Calculated properties

With revM11, we obtain for monoclinic Mg2O7V2 (C2/m, no. 12) (-1% isotropic strain within the (100) plane) a computed band gap E_g of 9.74 eV.

With HISS, we obtain for CuSn4 (Ccce) (+1% uniaxial strain along [010]) a computed band gap E_g of 0.00 eV.

With r2SCAN, we obtain for rhombohedral Pd3Se2 (R32, no. 155) (P = 5 GPa) a lowest Γ-point phonon frequency excluding acoustic modes (imaginary reported as negative) of 124.2 1/cm.

With PBEsol, we obtain for tetragonal BaCuLa2 (P4mm, no. 99) a ΔH_f of 0.04 eV/atom.

Calculations on rhombohedral Br6LaRb3 (R-3, no. 148) with LAK yield a computed direct band gap of 4.959 eV.

With rev-vdW-DF2, we obtain for tetragonal GeO2Sn (P4/nmm, no. 129) (uniaxial [100] strain of +1%) an atomic volume of 17.0 Å³ per atom.

Calculations on orthorhombic AlAs3In3Sb (Pmm2, no. 25) (P = 0.5 GPa) with r2SCAN (remark: without LO-TO splitting) yield a highest-frequency Γ mode without LO–TO splitting of 339 1/cm.

With SevenNet-l3i5+D3(BJ) (machine-learned potential), we obtain for hexagonal AcHNaSb (P-6m2, no. 187) (uniaxial [0001] strain of +1%) an atomic volume of 22.6 Å³ per atom.